Ga₄Ir₃RuY₂ (space group P4̄m2, #115) was studied in r²SCAN, where its bulk elastic modulus equals 145 GPa.
Experiment gives FeS (phase not stated) a bulk modulus of 73 GPa. mackinawite (FeS) (space group P4/nmm) was studied in r²SCAN+rVV10, where its bulk elastic modulus equals 33 GPa.
Within r²SCAN+rVV10, AgVP2S6 (space group P2/c) is found to have a bulk elastic modulus of 32 GPa.
LaAgS₂O₈ (space group P1̄, #2) was studied in r²SCAN, where its bulk elastic modulus equals 75 GPa.
Pr₃GeO₉P (space group P2₁/c, #14) was studied in r²SCAN, where its bulk elastic modulus equals 110 GPa.
Within r²SCAN, AlTi₃B₄ (space group Pmmm, #47) is found to have a bulk elastic modulus of 201 GPa.
AlZn₂Zr₂ (space group Cmmm, #65) was studied in r²SCAN, where its bulk elastic modulus equals 114 GPa.
MgNiSi2 (space group P21/m) was studied in r²SCAN, where its bulk elastic modulus equals 114 GPa.
Within r²SCAN, ZnAuYLa (space group F4̄3m, #216) is found to have a bulk elastic modulus of 69 GPa.
Within r²SCAN, Cu2BeGeSe4 (space group I-42m) is found to have a bulk elastic modulus of 72 GPa.
Ga₅Ta₆ (space group P6₃/mmc, #194) was studied in r²SCAN, where its bulk elastic modulus equals 176 GPa.
Within r²SCAN, Au₂Pd₃Y (space group Cmmm, #65) is found to have a bulk elastic modulus of 143 GPa.
Within r²SCAN, Ba5SrPd4 (space group C2/m) is found to have a bulk elastic modulus of 19 GPa.
BaAu2In5 (space group C2/m) was studied in r²SCAN, where its bulk elastic modulus equals 55 GPa.
Sn₂SiS₄ (space group P2₁/c, #14) was studied in r²SCAN+rVV10, where its bulk elastic modulus equals 22 GPa.
Within r²SCAN, CaAg2CuF6 (space group P21/c) is found to have a bulk elastic modulus of 72 GPa.